crystal, symmetry, system, theory, remark, density of electronic states g(E) within roughly 0.2 eV on either side of the Fermi level [states/eV per atom]
bcc wolfram, -, "(110) facet, 6.7 Å film", r2SCAN, -, 0.779
WMo, Cmmm, -, PW91, -, 0.575
CaPtGa, "Pnma, #62", "(010) facet, 4.4 Å film", PBEsol, doubtful, 0.403
gold, "Im-3m, #229", "(110) facet, 11.7 Å film", PW91, -, 0.302